{"compound": "TiAl3-type Pd3In", "space_group": "I4/mmm", "system": "Ge atom occupying an In lattice site, on 1 of 8 sublattice sites", "method": "PET-MAD-S 1.6 (machine-learned potential)", "substitution energy [eV]": 0.6}
{"compound": "FeCo3Si4", "space_group": "R3", "method": "HSE06", "density of states N(E) averaged over approximately EF ± 0.4 eV [states/eV per atom]": 0.121, "spin polarisation near the Fermi level [%]": 97.62, "largest local spin magnetic moment μ_spin [μB]": 1.097}
{"compound": "Ti3IrRh2", "space_group": "P4/mmm", "system": "(110) facet, 8.2 Å thin film", "method": "r2SCAN", "density of states N(E) averaged over approximately EF ± 0.2 eV [states/eV per atom]": 0.726}
{"compound": "BaMg6Ag2", "space_group": "P4/mmm", "system": "In atom occupying a Mg lattice site (site 2 of 3), In doping level: 8.33%", "method": "r2SCAN+SOC", "density of states N(E) averaged over approximately EF ± 0.4 eV [states/eV per atom]": 0.463}
{"compound": "Ti6Co7", "space_group": "R-3m", "method": "PBEsol", "lowest Γ-point phonon frequency excluding acoustic modes (imaginary reported as negative) [cm^-1]": 96.95}
{"compound": "GaAlGe", "space_group": "F-43m", "system": "(110) facet, 11.0 Å thin film", "method": "r2SCAN", "E_vac − EF [eV]": 4.5}
{"compound": "K3Na3Pt3SbTe5", "space_group": "P1", "system": "far pair", "method": "r2SCAN+rVV10", "remark": "doubtful: it includes the strain energy of another functional's geometry", "defect–defect interaction energy (negative if attractive) [eV]": -0.009}
{"compound": "BaPt4Si4", "space_group": "I4/m", "system": "(001) facet, 6.9 Å thin film", "method": "r2SCAN+SOC", "density of states N(E) averaged over approximately EF ± 0.2 eV [states/eV per atom]": 0.420}
{"compound": "V6Mo5Ir", "space_group": "Immm", "system": "neutral antisite Ir on the Mo sublattice (site 2 of 3), calculated in a cell of 24 atoms", "method": "HSE06", "density of states N(E) averaged over approximately EF ± 0.4 eV [states/eV per atom]": 0.382}
{"compound": "TiTaNbCo9", "space_group": "Amm2", "system": "neutral Co-site vacancy (next to 8 Co, 2 Nb and 2 Ti), 24-atom supercell, elemental reference states", "method": "MACE-MPA-0 (machine-learned potential)", "remark": "doubtful: the cells may differ in a second way, such as a distortion that only some of them made, so their differences needn't come from the stated change", "formation energy [eV]": 1.9}
{"compound": "LaCuS2", "space_group": "P3m1", "system": "(11-20) facet, 6.1 Å thin film", "method": "LDA", "remark": "doubtful: it includes the strain energy of another functional's geometry", "E_surf [J/m2]": 0.7}
{"compound": "Ti2Fe", "space_group": "I4/mmm", "system": "(110) facet, 10.4 Å thin film", "method": "HSE12", "remark": "doubtful: it includes the strain energy of another functional's geometry", "E_surf [J/m2]": 2.4}
{"compound": "ZrNbB2", "space_group": "C2", "system": "N atom occupying a B lattice site (9-fold site), on 1 of 14 sublattice sites", "method": "PBEsol", "density of states N(E) averaged over approximately EF ± 0.4 eV [states/eV per atom]": 0.342}
{"compound": "L12 Pt3In", "space_group": "Pm-3m", "system": "Y atom occupying an In lattice site, on 1 of 8 sublattice sites", "method": "r2SCAN", "density of states N(E) averaged over approximately EF ± 0.4 eV [states/eV per atom]": 0.661}
{"compound": "V2MnRu3", "space_group": "P4/mmm", "system": "(110) facet, 8.5 Å thin film", "method": "PBEsol", "remark": "not the ground state", "E_vac − EF [eV]": 4.9}
{"compound": "BaAu4In6", "space_group": "P-6m2", "system": "neutral Au-site vacancy (8-fold site), calculated in a cell of 33 atoms", "method": "optB88-vdW", "density of states N(E) averaged over approximately EF ± 0.4 eV [states/eV per atom]": 0.378}
{"compound": "RbNa2Ag3P2", "space_group": "C2/m", "method": "HSE06", "V/N [Å³ per atom]": 24}
{"compound": "In3Ga4P5As2", "space_group": "Cm", "system": "neutral F interstitial defect, calculated in a cell of 42 atoms", "method": "r2SCAN+D3(BJ)-ATM", "remark": "doubtful", "net μ_spin per cell [μB]": 0.325, "largest local spin magnetic moment μ_spin [μB]": 0.054}
{"compound": "Co4PtNi", "space_group": "P6/mmm", "system": "(11-20) facet, 8.0 Å thin film", "method": "r2SCAN", "density of states N(E) averaged over approximately EF ± 0.2 eV [states/eV per atom]": 0.715, "spin polarisation near the Fermi level [%]": -66.61, "largest local spin magnetic moment μ_spin [μB]": 2.125}
{"compound": "CrRu2", "space_group": "C2/m", "system": "(001) facet, 6.0 Å thin film", "method": "BEEF-vdW", "remark": "doubtful: it includes the strain energy of another functional's geometry", "E_surf [J/m2]": 3.0}
{"compound": "CdSnSiO5", "space_group": "C2/c", "system": "neutral Cd-site vacancy, calculated in a cell of 48 atoms", "method": "DD-RSH-CAM", "theoretical energy separation between the highest filled and lowest empty states [eV]": 3.699, "net μ_spin per cell [μB]": 2, "largest local spin magnetic moment μ_spin [μB]": 0.913}
{"compound": "PtPdNi2Si2", "space_group": "P4mm", "system": "Al atom occupying a Ni lattice site, on 1 of 8 sublattice sites", "method": "r2SCAN", "unit-cell parameter a [Å]": 3.564, "c [Å]": 6.083, "⟨dNN⟩ (dopant site, 12-fold coordination) [Å]": 2.593, "relative variation of the volume per atom [%]": 2.252}
{"compound": "BaSrSe2O8", "space_group": "R-3", "method": "HSE06", "theoretical widest DOS gap near the Fermi level EF [eV]": 6.057, "theoretical energy separation between the highest filled and lowest empty states [eV]": 6.057}
{"compound": "Cr5Ir", "space_group": "P4/mmm", "system": "(110) facet, 8.0 Å thin film", "method": "r2SCAN", "remark": "doubtful: it includes the strain energy of another functional's geometry", "E_surf [J/m2]": 2.7}